DFT results

Sr₃Fe₂O₈ (space group R3̄m); r2SCAN+U; mean spins with what they induce (Fe): 3 μB
BaAu2GeSe4 (space group I222); r2SCAN+rVV10; gap slope with pressure: -170 meV/GPa; calculated gap slope with log volume: 5.53 eV; calculated least direct gap slope with log volume: 5.53 eV; hydrostatic bulk modulus: 32.5 GPa
Tm3Ni6Si2 (space group Im-3m); r2SCAN meta-GGA; wavelength (dip in reflectance): 400 nm; reflectance (dip in reflectance): 42 %
TbRhIn5 (space group P4/mmm); r2SCAN meta-GGA; interband ε2 (3 eV): 13; interband ε2 (5 eV): 6.8
Ba₂ZnPN (space group P2₁/m); r2SCAN+rVV10 shifted to the HSE06 gap; refractive index at 589 nm (at 3° from c): 3.23; refractive index at 589 nm (nearly perpendicular to the bc plane): 3.49; refractive index at 589 nm (along b): 3.73
KAgZn₂Cl₆ (space group C2/c); r2SCAN+rVV10 shifted to the HSE06 gap; onset of direct absorption at 1 per μm: 5.21 eV; calculated onset above band gap: 0.90 eV; onset of direct absorption at 10 per μm: 5.80 eV; direct absorption at 589 nm: 0.00 per μm; efficiency of an ideal solar cell 0.5 μm thick by direct absorption: 0.0 %
Li4PbCoO6 (space group C2); r2SCAN+U; distance to the next valence band of its spin: 0.02 eV
Ca3RuIn3Sn2 (space group P-62m), 119Sn Mössbauer spectrum; r2SCAN meta-GGA; isomer shift against CaSnO3 or SnO2 (Sn): 2.04 mm/s; quadrupole splitting (Sn): 0.82 mm/s; field gradient Vzz (Sn): -9.85 ×10²¹ V/m²; field gradient's asymmetry (Sn): 0.01